Computed values

PW91 gives intermetallic PtNiAgCu5 in Pmm2, no. 25 (+0.75% uniaxial strain along [001]) a density of states within about 0.2 eV of the Fermi level of 0.459 states/eV per atom.